DFT results

ScAgP2Se6 (P-31c), sheet, 4 layers by rVV10 -> VBM depth below vacuum 5.7 eV
Ag3BrI2 (100) (#44), slab thickness = 11.3 Å by HSEsol -> VBM depth below vacuum 6.6 eV
Al4CdSb4S (11-20) (#160), slab thickness = 6.5 Å by PBEsol -> VBM depth below vacuum 5.1 eV
NaC (Immm), (010) surface, 10.8 Å film by PBEsol -> VBM depth below vacuum 5.2 eV
CsThS2F (P21/m), (010) surface, 4.2 Å film by PBEsol -> VBM depth below vacuum 4.8 eV
PbMgSe2 (100) (#12), slab thickness = 16.2 Å by MS1 -> VBM depth below vacuum 4.4 eV
RhPoAt (C2/m), sheet, 3 layers by rVV10 -> VBM depth below vacuum 4.5 eV
Sn5GeSe6 (010) (#12), slab thickness = 12.5 Å by HSE06 -> VBM depth below vacuum 4.8 eV
KN3 (potassium azide) (#166), (11-20) slab, slab thickness = 6.2 Å by SCAN+rVV10 -> VBM depth below vacuum 4.8 eV
InSbS2Se (#11), 2D sheet, 2L by PBEsol+D3 -> VBM depth below vacuum 5.5 eV
ZnLaPS (11-20) (#166), slab thickness = 8.6 Å by HISS -> VBM depth below vacuum 4.9 eV
Hg3SnSe4 (100) (#121), slab thickness = 15.7 Å by HSE06 -> VBM depth below vacuum 4.9 eV
Al4GaN2As3 (11-20) (#160), slab thickness = 7.3 Å by HISS (remark: doubtful: the cells may differ in a second way, such as a distortion that only some of them made, so their differences needn't come from the stated change) -> VBM depth below vacuum 5.7 eV
BaVS3 (Cmc21), (110) surface, 17.2 Å film by HISS (remark: doubtful) -> VBM depth below vacuum 4.7 eV
Sr2CeO4 (Pbam), (100) surface, 6.1 Å film by HSE06 -> VBM depth below vacuum 5.5 eV
ZnTiF6 (zinc hexafluorotitanate) (#148), (11-20) slab, slab thickness = 13.3 Å by r²SCAN -> VBM depth below vacuum 9.1 eV